Simulation summary

r2SCAN run on Zr₂Rh₃Ge (P6₃/mmc, #194) finished: E_f = -0.83 eV atom⁻¹